Calculated properties

Task: estimate the LAK on r2SCAN geometries result for a Ga atom (neighbours O at 1.88, 1.92, 1.97 and 2.05 Å; H at 1.63 Å; nearest metal Zn at 2.97 Å; 1.63 Å from the defect) at an O vacancy with one H 4.1 Å away (charge -1; as H on metal; the missing O was bonded to 2 Ga and 1 Zn; the metals nearest to the vacant site are In at 2.0 Å, In at 2.1 Å, In at 2.4 Å, Ga at 2.8 Å and Ga at 3.5 Å) in InGaZnO4 (amorphous) (remark: such values missed their lab check; a learned potential made the glass; it may ionize in a larger cell; metals trap two of the electrons, and in HSE06 such forms are almost never as stable as charge +1).
Answer: ⁷¹Ga C_Q -25.9 MHz and asymmetry parameter η of the electric field gradient tensor 0.30

Q: What does r2SCAN give for a Ga atom (bonded to 4 O at 1.82 to 1.85 Å) in amorphous In-Ga-Zn oxide (In:Ga:Zn = 2:3:1) (defect-free, quenched sample 5) (remark: such values missed their lab check; a learned potential made the glass)?
A: The ⁷¹Ga C_Q is 10.8 MHz and the asymmetry parameter η of the electric field gradient tensor is 0.74.